{"compound": "BaSrMgAs2", "space_group": "Cmc21", "method": "derived from diffusion Monte Carlo on cohesion (with LDA's fixed nodes) and from the RPA on formation and cohesion (on r2SCAN's orbitals)", "shortfall of the RPA's cohesive energy [eV per atom]": 0.12}
{"compound": "CaSnSe2", "space_group": "R-3m", "method": "r2SCAN+rVV10", "volume [Å³/atom]": 26.8}
{"compound": "ThNb2C2", "space_group": "C2/c", "method": "DFT (r2SCAN)", "formation energy [eV/atom]": -0.38}
{"compound": "cubic Ca4Al6O12(SO4)", "method": "hybrid DFT (HSE06)", "calculated least direct gap [eV]": 6.57}